First-principles data

| Crystal | Symmetry | Functional | Lowest optical phonon frequency at Γ (imaginary shown as negative) [1/cm] |
|---|---|---|---|
| Na3AuO | Pm-3m | SCAN | 83.82 |